DFT results

When the etch step (*Ge)2(*GeH)Si(OH) + HF(g) + HF(g) → (*Ge)2SiF(OH) + *GeH2 + HF(g) (HF breaking the Si-Ge dimer bond, with a second HF as the proton's relay) on Si0.5Ge0.5(100), with OH on each dimer's Si and H on its Ge, on alternate sides of the row (at the Si that starts bonded to O at 1.66, Ge at 2.39, Ge at 2.39 and Ge at 2.46 Å, whose 2.46 Å bond breaks, 1.22 nm² cell) is calculated with HSE06-D3(BJ)//r2SCAN+rVV10 (remark: its k-points omit Γ, so the gap may be too wide; one random arrangement of the alloy), the calculated gap of the thin slab with its surface states (before the step) is 1.89 eV, the highest occupied level of the slab (before the step, relative to vacuum) is -4.98 eV, the lowest unoccupied level of the slab (before the step, relative to vacuum) is -3.10 eV, the calculated gap of the thin slab with its surface states (after the step, with any gaseous product gone) is 1.93 eV, the highest occupied level of the slab (after the step, with any gaseous product gone, relative to vacuum) is -5.01 eV and the lowest unoccupied level of the slab (after the step, with any gaseous product gone, relative to vacuum) is -3.08 eV.